When rhombohedral InGaO₃ in R3c (biaxial ε_∥ = +1.5%, (112̄0) plane) is calculated with GGA-PBE, the mean electron mass is 0.16 electron masses.
When monoclinic CaCdBr₄ in C2/m is calculated with DFT-LDA, the mean electron mass is 0.33 electron masses.
When orthorhombic CaZn₃O₄ in Amm2 is calculated with r2SCAN meta-GGA, the mean electron mass is 0.26 electron masses.
We ran SCAN on famatinite Ga₃AlAs₄ (+2% uniaxial deformation along [100]) and found that its mean electron mass is 0.06 electron masses.